Calculated properties

vdW-DF predicts that LuInP₂O₈ (space group I4̄m2, No. 119) has an E_mix (ref. LuPO₄ and InPO₄, both I41/amd) of -1.254 meV atom⁻¹.